Within DFT-r2SCAN, a dilute Ni solute in Hf6Al2N in Fm-3m is found to have a Ni solution energy E_sol of 0.32 eV, a Ni solution enthalpy at saturation of 1.49 eV and a V(cell with one Ni solute) − V(pristine cell) of -4.1 Å3.
Within DFT-r2SCAN, a dilute Ni dopant in orthorhombic ScTi3N4 in Cmmm is found to have a Ni solution energy E_sol of 1.32 eV, a Ni solution enthalpy at saturation of 1.32 eV and a V(cell with one Ni solute) − V(pristine cell) of -0.2 Å3.
A dilute Ni dopant in cubic FeCo in Fd-3m was studied in DFT-r2SCAN, where its Ni solution energy E_sol equals 0.04 eV, its Ni solution enthalpy at saturation equals 0.12 eV and its V(cell with one Ni solute) − V(pristine cell) equals -1.0 Å3.
A dilute Ni solute in Co6GeB2 in Immm was studied in DFT-r2SCAN, where its Ni solution energy E_sol equals -0.20 eV, its Ni solution enthalpy at saturation equals 0.12 eV and its V(cell with one Ni solute) − V(pristine cell) equals 0.1 Å3.